First-principles data

- Nb$_4$AlC$_3$ MAX phase, hole transport: HSE06+SOC 300 K Seebeck coefficient when doped to 1e+18 carriers per cubic centimeter -14 μV K⁻¹, 300 K Seebeck coefficient when doped to 1e+19 carriers per cubic centimeter -14 μV K⁻¹, 300 K Seebeck coefficient when doped to 1e+20 carriers per cubic centimeter -14 μV K⁻¹, 300 K Seebeck coefficient when doped to 1e+21 carriers per cubic centimeter -13 μV K⁻¹
- α-platinic oxide (P6$_3$mc, #186), F dopant on an O site, on the 2a site, fractional coordinates 0, 0, 0.11: DD-RSH-CAM (0/1-) defect level above the top of the valence band 2.63 eV, (0/1-) defect level below the bottom of the conduction band 0.95 eV
- BaZrS3 (Cc): r²SCAN+rVV10 shifted to the HSE06 gap direct absorption coefficient at 589 nm 20 per μm
- Sr$_2$GdOsO$_6$ (P2$_1$/c, #14): r2SCAN EFG V$_{zz}$ (Os) 1.53 ×10²¹ V/m², asymmetry parameter of the electric field gradient at Os 0.62, magnitude of C$_Q$(Os) 31.8 MHz, highest-frequency Os NQR line 16.9 MHz
- TaIr$_2$ (Cmmm, #65): r2SCAN EFG V$_{zz}$ (Ta) -2.55 ×10²¹ V/m², asymmetry parameter of the electric field gradient at Ta 0.64, magnitude of C$_Q$(Ta) 195 MHz, highest-frequency Ta NQR line 40.1 MHz
- I-42m Zr3GeO8(001) on R-3m GeSb2Te4(0001): r²SCAN+rVV10 dipole-induced potential shift at the interface 0.25 eV
- SrAu$_2$Sn$_2$ (I4/mmm, #139), 197Au Mössbauer parameters: r2SCAN ΔE$_Q$(Au) -1.28 mm/s, EFG V$_{zz}$ (Au) -12.0 ×10²¹ V/m², asymmetry parameter of the electric field gradient at Au 0.00
- Ni$_2$RuRh$_5$ (I4/mmm, #139): r²SCAN+SOC μ$_{orb}$ of Ru (spins ∥ c) 0.052 Bohr magnetons, orbital moment per Ni atom (M ∥ a) 0.056 Bohr magnetons, orbital moment per Ru atom (M ∥ a) 0.063 Bohr magnetons
- Cd3Al2Si3O12 (Ia-3d), at 600 K: r2SCAN phonon thermal conductivity for a grain size of 100 nm 2.7 W/m-K, isochoric heat capacity Cv 3.56 MJ/(m³ K), C$_v$-weighted anharmonic phonon linewidth as % of frequency 3.5, cubic anharmonicity of the forces at classical thermal amplitudes as a percentage of the harmonic term 18
- TlMnCrI$_6$ (P312, #149): r²SCAN+SOC μ$_{orb}$ of Mn (spins ∥ c) 0.031 Bohr magnetons, μ$_{orb}$ of I (spins ∥ c) 0.012 Bohr magnetons, orbital magnetic moment of manganese with spins along [1 $\bar{1}$ 0] 0.027 Bohr magnetons, orbital magnetic moment of iodine with spins along [1 $\bar{1}$ 0] 0.012 Bohr magnetons
- LaPtAgAl$_5$ (Imm2, #44): r2SCAN asymmetry parameter of the electric field gradient at Ag 0.21
- tetragonal TlInSe$_2$(110) on a zircon-type ZrSiO$_4$(100) substrate: r²SCAN+rVV10 with HSE06 band edges (remark: this method missed its lab check) electron barrier from ZrSiO$_4$ into TlInSe$_2$ -1.11 eV
- ScHfCoSi$_2$ (C2/m, #12): r²SCAN+SOC magnetocrystalline anisotropy constant 0.046 MJ/m³, magnetocrystalline anisotropy (MCA) 0.022 meV per magnetic atom
- tin-oxygen glass (33.3 at.% Sn and 66.7 at.% O), Ag interstitial: HSE06 (remark: this method missed its lab check; a learned potential made the glass; often inside a band) SD of vertical charge transition level from E$_{VBM}$ across defect sites (q: +2 → +3) 0.18 eV
- Ca$_2$Au$_2$Sn (C2/c, #15), 197Au Mössbauer parameters: r2SCAN ΔE$_Q$(Au) 4.11 mm/s, EFG V$_{zz}$ (Au) 38.3 ×10²¹ V/m², asymmetry parameter of the electric field gradient at Au 0.25
- ZrTi2Ir2In3 (Amm2), 193Ir Mössbauer spectrum: r2SCAN ΔE$_Q$(Ir) 2.49 mm/s, EFG V$_{zz}$ (Ir) 15.9 ×10²¹ V/m², asymmetry parameter of the electric field gradient at Ir 0.28
- Sr$_4$Ta$_2$O$_9$ (P6$_3$/m, #176), antisite Ta on the Sr sublattice, crystallographic site 2b, atomic coordinates (0, 0, 0): r²SCAN with HSE06 band edges (remark: From another starting structure this defect rearranged the whole cell, so a lower form exists, its energies are upper limits, and its levels may be wrong) (1-/3-) defect level below the bottom of the conduction band 0.38 eV
- BaAs$_2$O$_6$ (C2/c, #15), W dopant on an As site, lattice site 4e (0, 0.69, 0.25), growth environment where the defect forms most readily: r²SCAN with HSE06 band edges formation energy with the Fermi level at midgap 0.84 eV
- Rb$_3$AuF$_7$ (P4/mbm, #127), 197Au Mössbauer parameters: r2SCAN ΔE$_Q$(Au) 3.48 mm/s, EFG V$_{zz}$ (Au) 32.7 ×10²¹ V/m², asymmetry parameter of the electric field gradient at Au 0.12
- gamma-anhydrous calcium sulfate (P6$_4$22, #181), at 600 kelvin: r2SCAN Γ$_{4ph}$ as a percentage of Γ$_{total}$ for heat-carrying phonons 18, percentage contribution of tunneling to thermal conductivity 32
- alpha-cadmium diphosphide: HSE06+SOC b-axis Seebeck coefficient α$_b$ (undoped, T = 900 K) -160 μV K⁻¹, thermoelectric power of the undoped crystal parallel to the c axis at 900 K -318 μV K⁻¹
- La$_4$P$_2$Se (R$\bar{3}$m, #166): r²SCAN+rVV10 net magnetization 0.0 μB/atom
- trigonal Nd$_2$O$_2$Se(0001) on a rhombohedral Bi$_2$Te$_2$Se(0001) substrate: r²SCAN+rVV10 with HSE06 band edges (remark: 4f levels left out; this method missed its lab check) electron barrier from Bi$_2$Te$_2$Se into Nd$_2$O$_2$Se 3.04 eV
- AuScGeS$_3$ (Cmcm, #63): r2SCAN EFG V$_{zz}$ (Au) -41.4 ×10²¹ V/m², asymmetry parameter of the electric field gradient at Au 0.11, magnitude of C$_Q$(Au) 547 MHz, highest-frequency Au NQR line 274 MHz
- Sr$_5$Ta$_4$O$_{15}$ (P$\bar{3}$c1, #165), hole transport: r²SCAN+SOC (remark: The holes are so heavy that they may hop rather than move in bands, which the calculation assumes) 300 K Seebeck coefficient when doped to 1e+18 carriers per cubic centimeter 802 μV K⁻¹, 300 K Seebeck coefficient when doped to 1e+19 carriers per cubic centimeter 604 μV K⁻¹, 300 K Seebeck coefficient when doped to 1e+20 carriers per cubic centimeter 405 μV K⁻¹, 300 K Seebeck coefficient when doped to 1e+21 carriers per cubic centimeter 207 μV K⁻¹
- Cr$_2$CAs (R$\bar{3}$m, #166): r²SCAN+SOC μ$_{orb}$ of Cr (spins ∥ c) -0.014 Bohr magnetons, μ$_{orb}$ of As (spins ∥ c) 0.004 Bohr magnetons, orbital moment per Cr atom (M ∥ a) -0.008 Bohr magnetons, orbital moment per As atom (M ∥ a) 0.001 Bohr magnetons
- Ba$_2$RhAu (P2$_1$/m, #11): r2SCAN EFG V$_{zz}$ (Au) 25.6 ×10²¹ V/m², asymmetry parameter of the electric field gradient at Au 0.56, magnitude of C$_Q$(Au) 339 MHz, highest-frequency Au NQR line 178 MHz
- Ti$_8$Ta$_2$Nb (C2/m, #12): r2SCAN Weiss temperature 59 K
- orthorhombic dichromium boride: r²SCAN+SOC magnetocrystalline anisotropy constant 0.17 MJ/m³, magnetocrystalline anisotropy (MCA) 0.015 meV per magnetic atom
- LaAuSi2 (Cmcm): r2SCAN magnitude of C$_Q$(Au) 134 MHz, highest-frequency Au NQR line 69.3 MHz
- spinel magnesium manganese(III) oxide (I4$_1$/amd, #141): r2SCAN Weiss temperature -268 K; vs measured: MgMn2O4 (spinel): Curie-Weiss temperature -500 K
- Ga$_2$AsSb(001) covered by Li: r²SCAN with HSE06 band edges (remark: this method failed a lab check: a barrier's change between two contacts on one III–V crystal; this method failed a lab check: a barrier's change between two nitrides or other such compounds on Si or Ge) electron injection barrier -0.38 eV